Computed values

| crystal | symmetry | system | functional | average displacement of first-nearest-neighbor atoms away from the defect site [Å] | largest displacement of a host atom [Å] |
|---|---|---|---|---|---|
| WSeTe | #164 | V_Te⁰ center, 24-atom supercell | rev-vdW-DF2 | -0.130 | 0.166 |